{"formula": "In2GaP2Sb", "sg": "Imm2", "case": "(010) surface, 12.5 Å film", "xc": "mBEEF", "CBM depth below vacuum [eV]": 3.93}
{"formula": "ordered PtS0.5Se1.5", "case": "Al incorporated on the Pt sublattice (AlPt) (next to 6 Se) in a sheet, 1 in 12", "xc": "HSE06", "calculated largest energy gap near the Fermi level [eV]": 1.649, "calculated HOMO-LUMO energy gap ΔE_HL [eV]": 0.000}
{"formula": "IrIn2O6", "sg": "Pnnm", "case": "neutral F interstitial, 36-atom cell", "xc": "r2SCAN", "largest displacement of a host atom [Å]": 2.421}
{"formula": "Hf2SnS4Se2", "sg": "P3m1", "case": "neutral Sn-on-Hf antisite (next to 3 S and 3 Se), 36-atom cell, from the pure elements", "xc": "LDA", "remark": "doubtful: it includes the strain energy of another functional's geometry", "energy of formation [eV]": 3.68}
{"formula": "MgHg3S3Se", "sg": "#160", "xc": "r²SCAN+rVV10", "remark": "doubtful: it includes the strain energy of another functional's geometry", "heat of formation [eV/atom]": -0.59}
{"formula": "ThRh4B4", "sg": "#137", "case": "Gd incorporated on the Th sublattice (GdTh), 1 in 4", "xc": "MACE-MPA-0 (machine-learned potential)", "substitution energy E_sub [eV]": 0.16}
{"formula": "MgZn4S3Te2", "sg": "#160", "xc": "SCAN", "harmonic mean of the directional hole effective masses [m0]": 0.377}
{"formula": "(110) Co4Cu surface", "sg": "#87", "case": "11.7 Å film", "xc": "HSE06", "calculated energy gap [eV]": 0.00}
{"formula": "BaNiPtP3", "sg": "#14", "xc": "PET-OMat-S (machine-learned potential)", "heat of formation [eV/atom]": -0.75}
{"formula": "Au2Ag2SnBi", "sg": "#107", "case": "neutral Au on the Bi site (AuBi), 30-atom cell, from the pure elements", "xc": "SG4", "remark": "doubtful: it includes the strain energy of another functional's geometry", "energy of formation [eV]": 0.68}
{"formula": "La3MnGaSe7", "sg": "#173", "case": "Cl incorporated on the Se sublattice (ClSe) (site 2 of 3), 1 in 28", "xc": "HSE06", "remark": "not the ground state", "calculated largest energy gap near the Fermi level [eV]": 1.706, "calculated HOMO-LUMO energy gap ΔE_HL [eV]": 0.481, "total magnetic moment per cell [Bohr magnetons]": 19, "maximum site-projected spin moment [Bohr magnetons]": 4.532}
{"formula": "ZrSSe", "sg": "#31", "case": "neutral S vacancy (VS) (site 2 of 2), 24-atom cell, from the pure elements", "xc": "HSE06+D3(BJ)", "remark": "doubtful: it includes the strain energy of another functional's geometry", "energy of formation [eV]": 4.57}
{"formula": "(10-11) Ru2Pt3 surface", "sg": "#166", "case": "9.4 Å film", "xc": "MACE-MPA-0 (machine-learned potential)", "specific surface energy [J/m2]": 2.31}
{"formula": "(11-20) YAgOSe surface", "sg": "#166", "case": "5.9 Å film", "xc": "HISS", "remark": "doubtful: it includes the strain energy of another functional's geometry", "specific surface energy [J/m2]": 0.66}
{"formula": "AgNiTe2", "sg": "#166", "case": "neutral O interstitial defect (O_{i}), 28-atom cell", "xc": "r2SCAN", "largest displacement of a host atom [Å]": 0.458}
{"formula": "Ca4GaP", "sg": "P4/mmm", "case": "Al substituting for Ga, 12.5% Al", "xc": "r2SCAN", "N(E) within ~0.4 eV of E_F [states/eV per atom]": 0.409}
{"formula": "LiSr4Fe3O12", "sg": "#229", "xc": "LDA", "remark": "doubtful", "degree of spin polarisation around E_F [%]": 16.72}
{"formula": "ZrNbSi4", "sg": "#22", "xc": "LDA", "calculated energy gap [eV]": 0.00}
{"formula": "dicalcium cuprate (Ca2CuO3)", "sg": "#71", "case": "Ga incorporated on the Cu sublattice (GaCu), 1 in 5", "xc": "HSE06", "N(E) within ~0.4 eV of E_F [states/eV per atom]": 0.112}
{"formula": "Ca2Zn7In", "sg": "#115", "case": "Ni incorporated on the Zn sublattice (NiZn) (site 3 of 5), 7.14% Ni", "xc": "PBEsol", "N(E) within ~0.4 eV of E_F [states/eV per atom]": 0.475}
{"formula": "Sc4As2SeS", "sg": "P2/m", "case": "Cl substituting for S, 1 in 4", "xc": "r²SCAN-L", "N(E) within ~0.4 eV of E_F [states/eV per atom]": 0.463}
{"formula": "4Hb-TaSe2", "sg": "P63/mmc", "case": "Re substituting for Ta (site 2 of 2), 1 in 12", "xc": "SevenNet-l3i5 (machine-learned potential)", "remark": "doubtful: it includes the strain energy of another functional's geometry", "substitution energy E_sub [eV]": 1.82}
{"formula": "CsRbK2Ca4Sb4", "sg": "#107", "xc": "PBEsol", "volume [Å³/atom]": 39.3}
{"formula": "ThS2", "sg": "Fm-3m", "case": "(110) surface, 11.7 Å film", "xc": "HSE06", "ionisation energy [eV]": 5.23}
{"formula": "W2Pt4Ni3", "case": "(100) film, about 8 Å thick (on the ordered crystal's own axes), with Pd for the outermost Ni", "xc": "HSE03", "calculated energy gap [eV]": 0.00}
{"formula": "AgCu2In4", "sg": "Fmm2", "xc": "r2SCAN", "volume [Å³/atom]": 19.8}
{"formula": "Ti2VTa2C5", "sg": "Cm", "xc": "r2SCAN", "a-axis lattice constant [Å]": 5.337, "unit-cell edge length b [Å]": 3.087, "cell parameter along the c axis [Å]": 12.64, "crystallographic density D_x [g cm⁻³]": 9.157, "average nearest-neighbor distance ⟨d_NN⟩ [Å]": 2.164, "average nearest-neighbor distance around Ti (CN = 6) [Å]": 2.174}
{"formula": "(010) Ga2Al3AsSb4 surface", "sg": "#8", "case": "6.4 Å film", "xc": "HSE06", "specific surface energy [J/m2]": 0.63}
{"formula": "LiTlZnSe2", "sg": "#12", "xc": "r2SCAN", "a-axis lattice constant [Å]": 13.57, "unit-cell edge length b [Å]": 4.160, "cell parameter along the c axis [Å]": 10.59}
{"formula": "(010) InTiF5 surface", "sg": "#44", "case": "4.5 Å film", "xc": "HSE12", "ionisation energy [eV]": 8.21}
{"formula": "Hf3NbCN2", "sg": "#44", "case": "neutral Hf vacancy (VHf) (site 2 of 3), 35-atom cell", "xc": "BLYP", "N(E) within ~0.4 eV of E_F [states/eV per atom]": 0.451}
{"formula": "(100) FeIr2Pt surface", "sg": "#119", "case": "3.8 Å film", "xc": "PET-OMat-S (machine-learned potential)", "specific surface energy [J/m2]": 2.33}